Calculations on CuFe2O2(PO4)2 in P21/c with r²SCAN+U (remark: has imaginary modes) yield a largest imaginary phonon frequency of -75 cm-1.
Calculations on Ba4Y2Cu5PdO14 in Fmmm with r²SCAN (remark: has imaginary modes) yield a largest imaginary phonon frequency of -158 cm-1.
Calculations on Al2CrF9 in P-3m1 with r²SCAN+U (remark: has imaginary modes) yield a largest imaginary phonon frequency of -72 cm-1, an upper limit of the phonon spectrum of 785 cm-1 and a frequency of the uppermost LO branch as q → 0 of 785 cm-1.
With r²SCAN, we obtain for cesium disulfate in C2/c (remark: has imaginary modes) a largest imaginary phonon frequency of -22 cm-1, an upper limit of the phonon spectrum of 1324 cm-1 and a frequency of the uppermost LO branch as q → 0 of 1324 cm-1.
With r²SCAN+rVV10, we obtain for SeS2 in C2 (remark: has imaginary modes) a largest imaginary phonon frequency of -25 cm-1 and an upper limit of the phonon spectrum of 447 cm-1.
With r²SCAN, we obtain for LaAg2BiO2Se2 in P4mm (remark: has imaginary modes) a largest imaginary phonon frequency of -15 cm-1, an upper limit of the phonon spectrum of 509 cm-1 and a frequency of the uppermost LO branch as q → 0 of 499 cm-1.
Calculations on BaNd2Mn2O7 in I4/mmm with r²SCAN+U (remark: has imaginary modes) yield a largest imaginary phonon frequency of -102 cm-1.
With r²SCAN+U, we obtain for LaMoO4 in I41/a (remark: has imaginary modes) a largest imaginary phonon frequency of -28 cm-1 and an upper limit of the phonon spectrum of 818 cm-1.
With r²SCAN, we obtain for MnGeO in P1 (remark: has imaginary modes) a largest imaginary phonon frequency of -42 cm-1 and an upper limit of the phonon spectrum of 509 cm-1.
With r²SCAN, we obtain for strontium hafnate in P4/mbm (remark: has imaginary modes) a largest imaginary phonon frequency of -105 cm-1 and an upper limit of the phonon spectrum of 832 cm-1.
Calculations on Y2GeRuO8 in C2 with r²SCAN (remark: has imaginary modes) yield a largest imaginary phonon frequency of -35 cm-1, an upper limit of the phonon spectrum of 810 cm-1 and a frequency of the uppermost LO branch as q → 0 of 799 cm-1.
With r²SCAN+U, we obtain for Sr4CoRe2O12 in R-3m (remark: has imaginary modes) a largest imaginary phonon frequency of -106 cm-1 and an upper limit of the phonon spectrum of 863 cm-1.